Crystal  Space group  Method  Formation energy from the elements [eV/atom]  measured
alpha-MgSO$_{4}$  -  DFT-r2SCAN  -2.1  formation enthalpy = -1284.9 kJ/mol (298 K)
Hf2ZnN  P63/mmc  DFT-r2SCAN  -1.0  -
CuCrAs2S6  C2  r²SCAN+rVV10  -0.3  -
Nowotny–Juza LiMgAs  -  r²SCAN+rVV10  -0.9  -
CeAg2In Heusler compound  -  DFT-r2SCAN  -0.4  -
La7Cu16InO32  C2  DFT-HSE06  -1.6  -
HfSi$_{2}$O$_{6}$  Ibam  DFT-r2SCAN  -3.1  -
Ga$_{2}$AlN$_{3}$  Imm2  r²SCAN+rVV10  -1.0  -
Sc$_{4}$Sb$_{3}$S  R$\bar{3}$m  r²SCAN+rVV10  -1.3  -
Hg$_{2}$CdZnS$_{4}$  I$\bar{4}$2m  HSE06+D3  -0.5  -
Gd$_{5}$Te$_{7}$  C2/m  DFT-r2SCAN  -1.6  -
YFe6Al6  Immm  DFT-r2SCAN  -0.3  -